First-principles data

1. monoclinic Ga3BN4 (No. 8): r²SCAN per-atom electron population of the occupied Ga(4s) states 0.7, normalized first moment of the occupied Ga 4s projected density of states about the VBM -7.09 eV, per-atom electron population of the occupied Ga(4p) states 0.9, normalized first moment of the occupied Ga 4p projected density of states about the VBM -3.61 eV, per-atom electron population of the occupied B(2p) states 1.3, normalized first moment of the occupied B 2p projected density of states about the VBM -4.43 eV
2. tetragonal CdCrPa2O8 (No. 82): r²SCAN per-atom electron population of the occupied Cd(4d) states 9.9, normalized first moment of the occupied Cd 4d projected density of states about the VBM -7.40 eV, per-atom electron population of the occupied Cr(3d) states 3.9, normalized first moment of the occupied Cr 3d projected density of states about the VBM -3.37 eV, per-atom electron population of the occupied Pa(6d) states 1.5, normalized first moment of the occupied Pa 6d projected density of states about the VBM -4.55 eV
3. Ag2MgF4 (I4/mmm): r²SCAN per-atom electron population of the occupied Ag(4d) states 10, normalized first moment of the occupied Ag 4d projected density of states about the VBM -0.63 eV, per-atom electron population of the occupied F(2p) states 5.8, normalized first moment of the occupied F 2p projected density of states about the VBM -3.50 eV
4. rhombohedral Rb2GaTe3O12 (No. 166): r²SCAN per-atom electron population of the occupied Te(5s) states 0.7, tellurium 5s band centre (filled states only, Fermi level at zero) -9.77 eV, per-atom electron population of the occupied Te(5p) states 1.3, tellurium 5p band centre (filled states only, Fermi level at zero) -5.70 eV, per-atom electron population of the occupied O(2p) states 5.0, oxygen 2p band centre (filled states only, Fermi level at zero) -2.39 eV
5. Zr5Al2Sb (I4/mcm): r²SCAN per-atom electron population of the occupied Sb(5p) states 3.6, antimony 5p band centre (filled states only, Fermi level at zero) -3.49 eV
6. Au4InGaBi2 (P2/m): r²SCAN per-atom electron population of the occupied Au(5d) states 9.6, gold 5d band centre (filled states only, Fermi level at zero) -4.74 eV, per-atom electron population of the occupied In(5s) states 1.5, indium 5s band centre (filled states only, Fermi level at zero) -5.43 eV, per-atom electron population of the occupied In(5p) states 2.0, indium 5p band centre (filled states only, Fermi level at zero) -3.77 eV
7. TiVRu2 (P4/mmm): r²SCAN per-atom electron population of the occupied Ti(3d) states 2.8, titanium 3d band centre (filled states only, Fermi level at zero) -3.10 eV, per-atom electron population of the occupied V(3d) states 3.7, vanadium 3d band centre (filled states only, Fermi level at zero) -2.71 eV, per-atom electron population of the occupied Ru(4d) states 7.3, ruthenium 4d band centre (filled states only, Fermi level at zero) -3.45 eV
8. orthorhombic Yb2In (No. 62): r²SCAN per-atom electron population of the occupied In(5p) states 2.2, indium 5p band centre (filled states only, Fermi level at zero) -1.47 eV
9. tetragonal Zr4AgZn3 (No. 123): r²SCAN per-atom electron population of the occupied Zr(4d) states 3.4, zirconium 4d band centre (filled states only, Fermi level at zero) -1.55 eV, per-atom electron population of the occupied Ag(4d) states 9.7, silver 4d band centre (filled states only, Fermi level at zero) -5.27 eV, per-atom electron population of the occupied Zn(3d) states 9.9, zinc 3d band centre (filled states only, Fermi level at zero) -7.16 eV
10. monoclinic V2Rh (No. 12): r²SCAN per-atom electron population of the occupied V(3d) states 3.9, vanadium 3d band centre (filled states only, Fermi level at zero) -1.99 eV, per-atom electron population of the occupied Rh(4d) states 8.2, rhodium 4d band centre (filled states only, Fermi level at zero) -3.62 eV
11. cubic Nb6CuGa (No. 200): r²SCAN per-atom electron population of the occupied Ga(4p) states 2.3, gallium 4p band centre (filled states only, Fermi level at zero) -2.83 eV
12. tetragonal PuPoO4 (No. 141): r2SCAN+U per-atom electron population of the occupied Pu(6d) states 1.3, normalized first moment of the occupied Pu 6d projected density of states about the VBM -3.88 eV, per-atom electron population of the occupied Pu(5f) states 4.7, normalized first moment of the occupied Pu 5f projected density of states about the VBM -1.66 eV, per-atom electron population of the occupied Po(6p) states 1.6, normalized first moment of the occupied Po 6p projected density of states about the VBM -5.20 eV
13. orthorhombic Ni2CrSe4 (No. 74): r²SCAN per-atom electron population of the occupied Ni(3d) states 8.6, nickel 3d band centre (filled states only, Fermi level at zero) -2.30 eV, per-atom electron population of the occupied Cr(3d) states 4.8, chromium 3d band centre (filled states only, Fermi level at zero) -2.32 eV, per-atom electron population of the occupied Se(4p) states 4.6, selenium 4p band centre (filled states only, Fermi level at zero) -3.56 eV
14. triclinic C26H18N6O12 (No. 2): r2SCAN+rVV10 per-atom electron population of the occupied N(2p) states 2.4, normalized first moment of the occupied N 2p projected density of states about the VBM -7.05 eV
15. La2Pd4SbAs3 (P-4m2): r²SCAN per-atom electron population of the occupied As(4p) states 3.6, arsenic 4p band centre (filled states only, Fermi level at zero) -3.76 eV
16. LaCo4Sb12 (Im-3): r²SCAN per-atom electron population of the occupied La(5d) states 2.2, lanthanum 5d band centre (filled states only, Fermi level at zero) -3.76 eV, per-atom electron population of the occupied La(4f) states 0.3, lanthanum 4f band centre (filled states only, Fermi level at zero) -1.90 eV, per-atom electron population of the occupied Co(3d) states 8.0, cobalt 3d band centre (filled states only, Fermi level at zero) -2.17 eV
17. tetragonal Ti3Sn (No. 139): r²SCAN per-atom electron population of the occupied Ti(3d) states 2.9, titanium 3d band centre (filled states only, Fermi level at zero) -1.37 eV, per-atom electron population of the occupied Sn(5s) states 1.4, tin 5s band centre (filled states only, Fermi level at zero) -8.41 eV, per-atom electron population of the occupied Sn(5p) states 3.3, tin 5p band centre (filled states only, Fermi level at zero) -3.24 eV
18. monoclinic LiSr2ReN4 (No. 11): r²SCAN per-atom electron population of the occupied Re(5d) states 4.3, normalized first moment of the occupied Re 5d projected density of states about the VBM -4.10 eV, per-atom electron population of the occupied N(2p) states 4.3, normalized first moment of the occupied N 2p projected density of states about the VBM -2.08 eV
19. trigonal Rb3SrCd2Br9 (No. 164): r2SCAN+rVV10 per-atom electron population of the occupied Rb(4p) states 6.0, normalized first moment of the occupied Rb 4p projected density of states about the VBM -9.47 eV, per-atom electron population of the occupied Cd(4d) states 10, normalized first moment of the occupied Cd 4d projected density of states about the VBM -7.07 eV, per-atom electron population of the occupied Br(4p) states 5.7, normalized first moment of the occupied Br 4p projected density of states about the VBM -1.08 eV
20. orthorhombic Lu7Te (No. 63): r²SCAN per-atom electron population of the occupied Te(5p) states 4.3, tellurium 5p band centre (filled states only, Fermi level at zero) -4.41 eV
21. HoBi2O4I (P4/mmm): r²SCAN per-atom electron population of the occupied O(2p) states 5.0, normalized first moment of the occupied O 2p projected density of states about the VBM -2.79 eV, per-atom electron population of the occupied I(5p) states 5.5, normalized first moment of the occupied I 5p projected density of states about the VBM -1.53 eV
22. hexagonal Ti4GaAlO2 (No. 187): r²SCAN per-atom electron population of the occupied Al(3p) states 2.3, aluminum 3p band centre (filled states only, Fermi level at zero) -3.06 eV, per-atom electron population of the occupied O(2p) states 4.9, oxygen 2p band centre (filled states only, Fermi level at zero) -7.29 eV
23. C15H14N2O (P21): r2SCAN+rVV10 per-atom electron population of the occupied C(2p) states 2.7, normalized first moment of the occupied C 2p projected density of states about the VBM -5.55 eV, per-atom electron population of the occupied H(1s) states 0.6, normalized first moment of the occupied H 1s projected density of states about the VBM -6.39 eV, per-atom electron population of the occupied O(2p) states 4.6, normalized first moment of the occupied O 2p projected density of states about the VBM -4.36 eV
24. monoclinic LiSr2Co2N3 (No. 15): r²SCAN per-atom electron population of the occupied Co(3d) states 7.5, normalized first moment of the occupied Co 3d projected density of states about the VBM -2.69 eV, per-atom electron population of the occupied N(2p) states 4.5, normalized first moment of the occupied N 2p projected density of states about the VBM -3.55 eV
25. tetragonal Sc3IrAu2 (No. 123): r²SCAN per-atom electron population of the occupied Sc(3d) states 1.8, scandium 3d band centre (filled states only, Fermi level at zero) -2.74 eV, per-atom electron population of the occupied Ir(5d) states 8.2, iridium 5d band centre (filled states only, Fermi level at zero) -3.15 eV, per-atom electron population of the occupied Au(5d) states 9.6, gold 5d band centre (filled states only, Fermi level at zero) -5.24 eV
26. La2Ga2Al5 (P4/mmm): r²SCAN per-atom electron population of the occupied Ga(4p) states 2.2, gallium 4p band centre (filled states only, Fermi level at zero) -3.23 eV, per-atom electron population of the occupied Al(3p) states 1.9, aluminum 3p band centre (filled states only, Fermi level at zero) -3.10 eV
27. monoclinic Ca2MnTaO6 (No. 11): r2SCAN+U per-atom electron population of the occupied Mn(3d) states 4.9, normalized first moment of the occupied Mn 3d projected density of states about the VBM -3.58 eV, per-atom electron population of the occupied Ta(5d) states 2.4, normalized first moment of the occupied Ta 5d projected density of states about the VBM -4.74 eV, per-atom electron population of the occupied O(2p) states 5.1, normalized first moment of the occupied O 2p projected density of states about the VBM -3.09 eV
28. monoclinic Ru(NH3)2(NO)Cl3 (No. 14): r2SCAN+rVV10 per-atom electron population of the occupied Ru(4d) states 6.3, normalized first moment of the occupied Ru 4d projected density of states about the VBM -2.51 eV, per-atom electron population of the occupied O(2p) states 3.9, normalized first moment of the occupied O 2p projected density of states about the VBM -7.00 eV, per-atom electron population of the occupied N(2p) states 3.7, normalized first moment of the occupied N 2p projected density of states about the VBM -6.61 eV
29. AuZrTe2 (Amm2): r2SCAN+rVV10 per-atom electron population of the occupied Te(5p) states 4.4, tellurium 5p band centre (filled states only, Fermi level at zero) -3.84 eV
30. Ti2MoIr (P4/mmm): r²SCAN per-atom electron population of the occupied Ti(3d) states 2.8, titanium 3d band centre (filled states only, Fermi level at zero) -2.04 eV, per-atom electron population of the occupied Mo(4d) states 5.5, molybdenum 4d band centre (filled states only, Fermi level at zero) -1.78 eV, per-atom electron population of the occupied Ir(5d) states 7.9, iridium 5d band centre (filled states only, Fermi level at zero) -3.50 eV
31. tetragonal PdPt4InGe (No. 123): r²SCAN per-atom electron population of the occupied In(5p) states 2.0, indium 5p band centre (filled states only, Fermi level at zero) -4.18 eV, per-atom electron population of the occupied Ge(4s) states 1.4, germanium 4s band centre (filled states only, Fermi level at zero) -9.89 eV, per-atom electron population of the occupied Ge(4p) states 2.8, germanium 4p band centre (filled states only, Fermi level at zero) -4.66 eV
32. Sc3Rh2Sn (P4/mmm): r²SCAN per-atom electron population of the occupied Sc(3d) states 1.8, scandium 3d band centre (filled states only, Fermi level at zero) -2.51 eV, per-atom electron population of the occupied Rh(4d) states 8.4, rhodium 4d band centre (filled states only, Fermi level at zero) -2.98 eV, per-atom electron population of the occupied Sn(5s) states 1.4, tin 5s band centre (filled states only, Fermi level at zero) -7.75 eV